We ran HSE06 on interstitial B in wurtzite GaN in P63mc (charge +1) and found that its on-site force constant of B along the softest direction is 4.0 eV/Å², its on-site IFC of B (intermediate axis) is 4.0 eV/Å² and its on-site force constant of B along the stiffest direction is 88.0 eV/Å².